ordered AlAs0.8Sb0.2 in R3m was studied in GFN1-xTB (tight binding) (remark: without LO-TO splitting), where its top optical phonon equals 407 cm-1. Within GGA-PBEsol, Y2Ta2GeSi in P4mm is found to have a Drude plasma energy (mean over directions) of 3.126 eV, a Drude plasma energy (along c) of 3.059 eV, a resistivity times mean free path, ρλ (mean over directions) of 13.57 10⁻¹⁶ Ω m², a resistivity times mean free path, ρλ (in the basal plane) of 12.97 10⁻¹⁶ Ω m² and a resistivity times mean free path, ρλ (along c) of 14.96 10⁻¹⁶ Ω m². CaHN in Pnma (at the lattice parameters of SrHN) was studied in GGA-PBEsol, where its lowest optical phonon at the zone centre (negative if imaginary) equals -52.71 cm⁻¹, its mean electronic relative permittivity equals 4.701 and its long-wavelength refractive index (mean over directions) equals 2.168. Within DFT-LDA, MoCr2Al in Fm-3m is found to have a density of states within about 0.2 eV of the Fermi level of 0.741 states/eV per atom, a mean Fermi velocity of 2.000 10⁵ m/s, a spin polarisation near the Fermi level of -6.29 % and a largest spin moment on one atom of 1.450 μB.